crystal, symmetry, case, theory, "near-Fermi-level density of states (DOS, window half-width ≈ 0.2 eV) [states/eV per atom]"
S2Sn3Te, No. 164, with the lattice vectors of Pb3S2Te, DFT-PBE, 0.015